DFT results

At the r2SCAN+rVV10 level, adsorbed TiI4 on alpha-quartz SiO2(0001), 9.7 geminal SiOH/nm² (0.70 intact molecules per nm²) (remark: this method missed its lab check) shows an E_ads (negative for stable adsorption) of -0.65 eV.